First-principles data

Calculations on AlAg2BaTe4 (space group I-42m) with DFT-PBEsol yield an enthalpy of formation of -0.6 eV per atom.
With N12, we obtain for RuCoFeGe (space group P3m1) (P3m1 order with 67% unlike pairs) (remark: doubtful: it includes the strain energy of another functional's geometry) an enthalpy of formation of -0.2 eV per atom.
Calculations on CaGe2O5 (space group P-1) with SevenNet-0 (machine-learned potential) yield an enthalpy of formation of -2.1 eV per atom.
With DFT-PBEsol, we obtain for Ag5Si3 (space group C2/m) an enthalpy of formation of 0.2 eV per atom.
With DFT (LDA), we obtain for Ni2CuAl4 (space group R-3m) (remark: doubtful: it includes the strain energy of another functional's geometry) an enthalpy of formation of -0.5 eV per atom.
With DFT-PBEsol, we obtain for PtMnP (space group P4/nmm) an enthalpy of formation of -0.2 eV per atom.
Calculations on Co4EuAs3 (space group P4/mmm) with DFT-HSE06 (remark: doubtful: it includes the strain energy of another functional's geometry) yield an enthalpy of formation of -0.2 eV per atom.
With BEEF-vdW, we obtain for rutile VO2 (space group P42/mnm) an enthalpy of formation of -2.4 eV per atom. Experiment gives VO2 (P42/mnm) a formation enthalpy of -713 kJ/mol (tetragonal).